Simulation summary

compound & symmetry & method & remark & energy of mixing from Mg and Zn in the P63/mmc structure [meV/atom] \\
\hline
ordered Mg₀.₂₅Zn₀.₇₅ & P6₃/mmc & PW91 & doubtful: it includes the strain energy of another functional's geometry & -71.86 \\